| formula | space group | case | theory | remark | result |
|---|---|---|---|---|---|
| gaseous CuCp(N2) | - | name: (cyclopentadienyl)(dinitrogen)copper | CCSD(T)//ωB97X-D3(BJ) | not checked against measurements | vertical ionisation energy (VIE) 7.83 eV |
| S-substituted reconstructed clean monoclinic HfO2(001), with 2.8 S per nm² on O sites | - | recoil ejection of Hf from the surface, kick along the outward normal to the Hf atom, which has 4 Hf-O and 2 Hf-S bonds to the surface and lies 1.16 Å below the highest atom, 1.06 nm² cell at 0 K, one trajectory after a recoil of 16.98 eV, the departing fragment being the kicked atoms with any ligands that hung on them, less any that have broken away | r2SCAN molecular dynamics | - | inward force on the departing fragment at 13.77 fs 5.90 eV/Å; inward force on the departing fragment at 25.47 fs 5.05 eV/Å; inward force on the departing fragment at 40.96 fs 3.68 eV/Å; inward force on the departing fragment at 58 fs 2.28 eV/Å; inward force on the departing fragment at 72.98 fs 3.89 eV/Å; inward force on the departing fragment at 93.98 fs 5.04 eV/Å |
| Q³ α-cristobalite SiO2(101) surface (4.9 SiOH nm⁻²) | - | band of the antisymmetric Sn-N stretch of N bonded to two C and Sn (mixed with the skeletal bend at N bonded to two C and Sn; 2 modes per cell) at the reacting site after the step O-SiMe3* + Sn(NMe2)4 → O-Sn(NMe2)3* + SiMe3(NMe2) (earlier: SiMe3(NMe2) binds at O-H and loses NMe2 as HNMe2), 1.6 nm² cell | r2SCAN+rVV10 | such values missed their lab check in r2SCAN+rVV10; the product may have lower forms | harmonic freq. (intensity-weighted avg.) 528 1/cm; harmonic wavenumber ν̃ of the deuterated analogue (D instead of H) 477 1/cm |
| beta-Si3N4 | - | Ir_Si, charge 0, spin 1/2, about Cs symmetry, nucleus: Si with 4 N at 1.71 to 1.76 Å, 2.97 Å from the atom with the most spin, mean of 2 alike | PBEsol on HSE06 geometries | - | Voronoi spin population of the atom 0.007 electrons |
| BN | F-43m, #216 | Mn_B, net spin 2 μB at charge +2 and 1 μB at charge +1 | DD-r2SCAN | such values missed their lab check | spectral width of the emission at T = 0 K (e⁻ capture, initial q = +2) 0.52 eV |
| Si-O hydrolysis of Si(OH)3-OSn(OH)3(aq) by H2O (Sn silicate cluster) | - | 3 further explicit waters, in pure water, associative path | r2SCAN-D4/SMD//B3LYP-D4 | this method missed its lab check; includes the metal's uptake of water; the metal may hold too few waters; forms with a further bridge, which can be much lower, were left out | G_rel of the 1st intermediate (adduct, T = 25 °C, referenced to separated reactants) 10.4 kJ mol⁻¹; ΔG of TS2 vs. separated reactants (H transfer, 25 °C) 3.1 kJ mol⁻¹; ΔG(IM2) relative to isolated reactants (adduct, T = 25 °C) -6.4 kJ mol⁻¹; Gibbs free energy of TS3 (Si-O bond cleavage) relative to the separated reactants at 25 °C 1.1 kJ mol⁻¹ |
| Si-Sn co-doped m-HfO2 (P21/c), 3.12 cat% Si and 3.12 cat% Sn | - | stress-free, one quasi-random Hf30SiSnO64 cell | LDA | not checked against measurements | relative energy (polar Pca2_1 phase = 0) -45.4 meV per formula unit |
| amorphous Ga-Zn oxide (Ga:Zn = 5:1) | - | Ga atom (bonded to 5 O; 2.59 Å from the defect) at interstitial H (charge +1; as a hydroxyl; nearest metals Ga at 2.3 Å, Ga at 2.5 Å, Zn at 2.6 Å, Ga at 2.6 Å and Zn at 3.1 Å) | r2SCAN | such values missed their lab check; a learned potential made the glass | nuclear quadrupole coupling constant C_Q of ⁷¹Ga -10.4 MHz; asymmetry parameter η of the electric field gradient tensor 0.70 |
| gaseous W(CO)4(py) | - | name: tetracarbonyl(pyridine)tungsten | binary-encounter-Bethe (BEB) theory on Hartree-Fock orbitals with an ωB97M-V threshold | not checked against measurements | electron-impact ionisation rate coefficient for Maxwellian electrons at kT = 2 eV 1.8e-15 m³/s; electron-impact ionisation rate coefficient for Maxwellian electrons at kT = 3 eV 9.1e-15 m³/s; electron-impact ionisation rate coefficient for Maxwellian electrons at kT = 5 eV 4.3e-14 m³/s; electron-impact ionisation rate coefficient for Maxwellian electrons at kT = 10 eV 1.9e-13 m³/s |
| a single H adatom on Ag(100) | - | - | PBEsol | not checked against measurements | adsorption energy relative to the free atom (negative = bound) -2.266 eV |
| gaseous Fe(cod) | - | name: (1,5-cyclooctadiene)iron | binary-encounter-Bethe (BEB) theory on G0W0 levels//ωB97X-D3(BJ) | not checked against measurements; spin-contaminated | electron-impact total ionization cross section (TICS) at 8 eV 0.522 Å²; electron-impact total ionization cross section (TICS) at 10 eV 1.42 Å²; electron-impact total ionization cross section (TICS) at 12 eV 2.77 Å²; electron-impact total ionization cross section (TICS) at 15 eV 5.89 Å²; electron-impact total ionization cross section (TICS) at 20 eV 11.6 Å²; electron-impact total ionization cross section (TICS) at 30 eV 19.7 Å² |
| amorphous Ga-Zn oxide (Ga:Zn = 1:2) | - | Ga atom (bonded to 4 O; 3.30 Å from the defect) at an O vacancy holding two H (charge 0; as two H on metals; the missing O was bonded to 2 Ga and 1 Zn; nearest metals Zn at 1.7 Å, Ga at 2.3 Å, Ga at 2.3 Å, Zn at 3.4 Å and Ga at 3.4 Å) | r2SCAN | not checked against measurements; a learned potential made the glass; with the core hole its sign may differ | initial-state Ga 1s core-level binding energy shift relative to the Ga average in the defect-free film 0.44 eV; change in the atom's initial-state Ga 1s binding energy on introducing the defect 0.09 eV |
| bare Co(0001) | - | W atom (bonded to 6 C, and to 2 Co of the surface) of intact adsorbed W(CO)6, coverage 1.19 per nm² | r2SCAN+rVV10 | at best metastable, as a reacted form is lower | min. W-C bond distance 2.01 Å; largest bond length d(W–C) 2.28 Å; length of the W-Co bond to the substrate 2.72 Å; height z (z = 0 at the top heavy atom of the adsorbate-free surface) 2.4 Å |
| Ir(acac)(CO)2* → Ir(CO)2* + acac* step on Ir(211) with 7.7 NH per 100 Å² preadsorbed | - | 1.82 nm² cell, acac: acetylacetonate | harmonic transition-state theory on optB88-vdW//rev-vdW-DF2 | the same calculation in rev-vdW-DF2 missed its lab check on clean surfaces' barriers; it may split as it lands; may be too fast, as any rise to the separated fragments isn't counted | log10 of the forward rate constant in s⁻¹ at 200 °C 10.0; log10 of the forward rate constant in s⁻¹ at 300 °C 10.5; log10 of the forward rate constant in s⁻¹ at 400 °C 10.9 |
| Co substituting for Al at the Σ5 (210)[001] symmetric tilt grain boundary in NiAl with the CsCl structure | - | most stable site, one solute atom per 0.73 nm² | r2SCAN | - | closest Co-Ni separation at the solute atom 2.51 Å; closest Co-Al separation at the solute atom 2.64 Å; Co solute charge from Bader analysis -0.29 e; Hirshfeld magnetic moment of the cobalt solute 1.77 μB; Voronoi volume of the Co solute 13.5 Å3 |
| amorphous In-Ga-Zn oxide (In:Ga:Zn = 1:4:1) | - | O atom (neighbours Ga at 1.79 Å (which has 4 O), Ga at 1.88 Å (5 O), Ga at 2.21 Å (5 O); 3.57 Å from the defect) at an O vacancy (charge +2; the missing O was bonded to 1 In, 2 Ga and 1 Zn; nearest metals In at 2.4 Å, Ga at 2.5 Å, Zn at 2.7 Å, Ga at 2.8 Å and Zn at 3.2 Å) | r2SCAN with a full core hole | such values missed their lab check; a learned potential made the glass; includes a lasting rearrangement of the glass | defect-induced shift of the same atom's O K-edge onset -0.27 eV; ΔE_centroid (O K-edge XAS, relative to the same atom without the defect) -0.13 eV |
| hydroxylated (0001) surface of hexagonal La2O3 with 10.0 OH groups per nm² | - | surface O atom (bonded to 5 La; 3.3 Å below the adsorbate-free surface's top heavy atom) beside reacted HCOOH (split into CHO2 (on La) and H (on O)), coverage 0.83 per nm² | r2SCAN ΔSCF on r2SCAN+rVV10 geometries | its lab check passed, but had no case like this; one of several forms of this termination; the surface is metastable, as it has a lower form; other products may be lower; a little less sure, as it converged slowly | BE(O 1s) relative to E_vac of the surface prior to adsorption (single-line experimental calibration) 531.81 eV |
| ordered Hf0.5Zr0.5O2 | Pc, #7 | W_Hf–Y_Hf complex, polar orthorhombic phase, Hf and Zr in alternate (001) planes, charge -1, spin 1, about C1 symmetry, nucleus: O with 1 W at 2.10 Å, 2 Zr at 2.17 to 2.25 Å and 1 Hf at 2.23 Å, 2.1 Å from the atom with the most spin | PBEsol on HSE06 geometries | - | isotropic ¹⁷O HFCC 1.74 MHz; ¹⁷O dipolar hyperfine coupling T (A∥ = a_iso + 2T) 1.84 MHz; ¹⁷O CQ 1.50 MHz; Voronoi spin population of the atom 0.066 electrons |
| wurtzite ZnO | - | Cu_Zn–V_O complex, charge 0, spin 1/2, about Cs symmetry, nucleus: O with 4 Zn at 1.97 to 2.01 Å, 3.12 Å from the atom with the most spin | DD-PBE0 on HSE06 geometries | this charge is never the stable one; the sign means little, as η is near 1 | ¹⁷O CQ -0.81 MHz |
| monoclinic (P21/c) ZrO2 with Ba on 3.12% of the cation sites and Mo on 3.12% of the cation sites | - | stress-free, one quasi-random Zr30BaMoO64 cell | HSE06 on r2SCAN+rVV10 geometries | not checked against measurements | theoretical E_gap (counting any defect levels) 2.74 eV |
| amorphous In-Ga mixed oxide with a molar In-to-Ga ratio of 1:5 | - | O atom (bonded to 1 In and 2 Ga; 3.04 Å from the defect) (the higher in coupling of 2 such) at an O vacancy holding one H (charge -1; as H on metal; the missing O was bonded to 1 In and 2 Ga; nearest metals Ga at 1.4 Å, Ga at 1.6 Å, In at 2.4 Å, Ga at 2.8 Å and Ga at 3.4 Å) | LAK on r2SCAN geometries | such values missed their lab check; a learned potential made the glass; metals trap two of the electrons, and in HSE06 such forms are almost never as stable as charge +1 | ¹⁷O quadrupolar coupling constant C_Q 5.65 MHz |
| rutile GeO2 | P42/mnm, #136 | V_Ge, net spin 1 μB at charge -3 and 0 μB at charge -4 | HISS | such values missed their lab check | vertical photoluminescence energy for electron capture at charge -3 0.64 eV; vertical photoionization energy for electron emission from charge state -4 3.91 eV; vertical optical emission energy, defect to valence band, charge -4 before capture 1.13 eV; vertical optical ionization energy, hole to the valence band, initial charge state -3 4.40 eV |
| solid Cr(C9H21OSi)4 (C9H21OSi has SMILES CC(C)(C)[Si](C)([O-])C(C)(C)C) | - | molecular crystal, space group C2/c, 2 formula units per primitive cell, an ordered model of a disordered crystal | rev-vdW-DF2 | - | density 1.117 g/cm^3; lattice parameter along the unique axis 10.826 Å |
| the gas-phase dissociative ionization e⁻ + TaF5(AsH3) → TaF4(AsH3) + F⁺ + 2 e⁻ | - | - | CCSD(T)//ωB97X-D3(BJ) | not checked against measurements | thermochemical threshold at 0 K 23.53 eV |